Computed values

PET-OMat-S (machine-learned potential) gives TaNbCN in Pma2 (2 + 2 superlattice) an energy of formation of -0.82 eV/atom. GGA-PBEsol gives ordered ZnTe₀.₅S₀.₅ in No. 8 a volume of 23.4 Å³/atom.